DFT results

crystal  space group  case  method  remark  result
tetragonal P42/nmc ZrO2 with Eu substituting 6.25% of the cation sites and charge-compensating vacancies on 1.56% of the O sites  -  σ = 0, single SQS configuration, Zr30Eu2O63  HSE06 on r2SCAN+rVV10 geometries  the same calculation in r2SCAN+rVV10 missed its lab check  energy referenced to the polar Pca21 structure 6.2 meV per formula unit
clean (111) surface of rhodium  -  band of the symmetric C-H stretch of CH3 bonded to Al (one mode per cell) at the reacting site after the step AlMe3 → AlMe2* + Me*, supercell cross-section 1.0 nm²  rev-vdW-DF2  not checked against measurements; the product may have lower forms  IR intensity per cell from the dynamic dipole normal to the surface 4.6 km/mol
CuAl2  I4/mcm  free-standing 0.75 nm thick (101) film, 12 atomic layers, both faces Al-terminated and cut 0.34 Å above the next Cu layer, with 4.3 F atoms/nm² adsorbed in an ordered layer on the top face  r2SCAN  -  geometry-optimised interlayer separation (layers 1 and 2 from the top) 0.256 Å; geometry-optimised interlayer separation (layers 2 and 3 from the top) 0.423 Å; geometry-optimised interlayer separation (layers 3 and 4 from the top) 1.101 Å
AlN(10-10), with one NH2 on each top Al and one H on each top N  -  band of the antisymmetric Al-N stretch of NH bonded to three Al (one mode per cell) at the reacting site before the step N-H* + MoO2Cl2 → N-MoO2Cl* + HCl, 0.9 nm² cell  rev-vdW-DF2  -  mean bond length ⟨r⟩ of the stretching bonds 1.902 Å
gaseous MoHCp2Br  -  -  ωB97X-D3(BJ)  -  dipole moment 5.43 D
SiO2 (amorphous, surface OH: 4.1 nm⁻²)  -  band of the symmetric Si-Cl stretch of Cl bonded to Si (one mode per cell) at the reacting site after the step O-H* + SiCl4 → O-SiCl3* + HCl, supercell cross-section 1.5 nm²  r2SCAN+rVV10  one small patch, and a learned potential made the glass; the product may have lower forms; less sure, as it couples to atoms that were held  band composition (share of the assigned motion) 78 %
diamond-cubic Ge  Fd-3m  C on Ge's site next to a vacancy of Ge, in its lowest form at each charge  DD-r2SCAN  the spin is unsure  algebraically smallest eigenvalue of P_ij, the elastic dipole tensor, in the -1 charge state with E_F at the valence-band edge (positive if the crystal expands) -18.8 eV; middle principal elastic dipole moment at charge -1, Fermi level at VBM (sign convention: positive expands the crystal) -18.8 eV; highest principal component of the elastic dipole tensor, P_max (charge state -1, Fermi level at the valence band maximum, positive for expansion of the host) -4.7 eV
a-InGaO (In:Ga = 3:1)  -  In atom (neighbours O at 2.07, 2.10, 2.13, 2.22 and 2.23 Å; nearest metal Ga at 2.89 Å; 2.35 Å from the defect) at an O vacancy (charge +1; the missing O was bonded to 2 In and 1 Ga; nearest metals Ga at 1.7 Å, In at 2.3 Å, In at 2.4 Å, In at 3.1 Å and Ga at 3.5 Å)  HSE06 on r2SCAN geometries  a learned potential made the glass; this form is never the stable one in HSE06  s-like net spin within the atom's PAW radius 0.005 electrons; atomic p spin population (PAW sphere) 0.008 electrons; net spin of d character in the atom's projector augmented-wave sphere 0.006 electrons
C transport along the (11-23)/[1-100] symmetric tilt grain boundary in hexagonal close-packed Ru  -  -  r2SCAN  this method missed its lab check  interstitial C migration energy along [1-100] 0.41 eV; interstitial C migration energy along [11-2-2] 1.01 eV
SiO2 on the {0001} faces of 4H-SiC  -  Si vacancy (charge +1; spin moment 1 μB; 1.4 Å into the 4H-SiC from the interface at the C face (000-1) of 4H-SiC; nearest its centre are C at 0.5 Å, C at 1.6 Å and C at 1.7 Å) in a stack  PBEsol on HSE06 geometries  atoms' shifts narrowly missed their lab check; one small model of the interface; atoms move off their sites  initial-state C 1s BE with the defect minus that without it, for one atom 0.5 Å from the defect center 1.37 eV; initial-state C 1s BE with the defect minus that without it, for one atom 1.6 Å from the defect center 1.20 eV; defect-induced initial-state C 1s binding-energy shift for one atom 1.7 Å from the defect center (lower-valued of 2 site types at that distance) 1.12 eV; defect-induced initial-state C 1s binding-energy shift for one atom 1.7 Å from the defect center (higher-valued of 2 site types at that distance) 1.19 eV; initial-state O 1s BE with the defect minus that without it, for one atom 2.6 Å from the defect center 2.12 eV; average initial-state Si 2p BE shift due to the defect for the 2 atoms in the lower-valued of 2 groups 2.9 Å from its center 0.50 eV
SiH2(SiH3)-SiH3 + HO2⁻ reaction in water (Si–Si bond oxidation, silicon cluster model)  -  multistep oxidation, 1 extra explicit water, 1 M etchant  ωB97M-V/SMD//B3LYP-D4  this method missed its lab check; the change with temperature is unreliable; with so few waters the barrier may be far off  activation free energy at 80 °C (largest rise from the reactants or any earlier minimum) 44.8 kJ/mol; log10(k_Eyring/s⁻¹) per bond at 80 °C with 1 mol/L etchant 6.2
gas-phase protolysis Pt(CH3)3Cp + HI → Pt(CH3)2CpI + CH4  -  -  ωB97X-D3(BJ)  -  S(TS) − ΣS(isolated starting reactants) at 298 K and 1 bar for step 2 of 2 on the singlet path -153.6 J/(mol K); ZPE correction to the TS enthalpy relative to the isolated reactants (singlet surface, step 2 of 2) 14.8 kJ/mol
amorphous Si3N4 slab with 4.3 F/nm² and 4.3 NH/nm² on its surface  -  N atom (bonded to 2 C and Hf; one of 3 alike) of intact adsorbed Hf(NMe2)4, at a coverage of 0.86/nm²  PBEsol ΔSCF on r2SCAN+rVV10 geometries  not checked against measurements; one small patch, and a learned potential made the glass; the surface is metastable, as it has a lower form  N 1s CLS vs. the N site with one Hf and 2 C as bonded neighbours in gas-phase TDMAHf -0.12 eV
intermediate of the gas-phase reaction Ru(EtCp)(dmpd) + Si(NH2)4 → Ru(EtCp)(NH2) + Si(NH2)3(CH(C(CH2)(CH3))2)  -  singlet, with both the old and the new bonds; second reactant: a molecular model of an amino group; surface modeled: silicon nitride; dmpd: 2,4-dimethylpentadienyl  ωB97X-D3(BJ)  -  Si-C internuclear distance for the bond formed in going from reactants to products 1.92 Å; Mayer bond order of the Si–C bond formed in the reaction 0.95
AlI3* on Al/Co-terminated CoAl(110) precovered with 14.3 Al*/nm²  -  cell cross-section 0.91 nm^2  RPBE//rev-vdW-DF2  the same calculation in rev-vdW-DF2 missed its lab check on clean surfaces  adsorption energy, with more negative values meaning stronger binding -1.88 eV
β-Ga2O3  C2/m, No. 12  Ge–Zn complex (Ge_{Ga}–Zn_{Ga}), charge +1, spin 1/2, on the Ga site with 4 O at a mean 1.84 Å and the Ga site with 4 O at a mean 1.84 Å, about C1 symmetry, nucleus: Ga with 4 O at 1.82 to 1.87 Å, 3.23 Å from the atom with the most spin  DD-PBE0 on HSE06 geometries  -  ∫(ρ↑ − ρ↓) dV over the atom's Voronoi cell -0.003 electrons